| compound | system | method | remark | shortest bond length O-Hf [Å] | longest bond length O-Hf [Å] |
|---|---|---|---|---|---|
| bare monoclinic HfO2(001) | surface O atom (bonded to 2 Hf; level with the adsorbate-free surface's top heavy atom) beside intact adsorbed B2H6, coverage 0.95 per nm² | r²SCAN+rVV10 | the surface is metastable, as it has a lower form; at best metastable, as a reacted form is lower; a bond of the surface opens | 1.95 | 2.04 |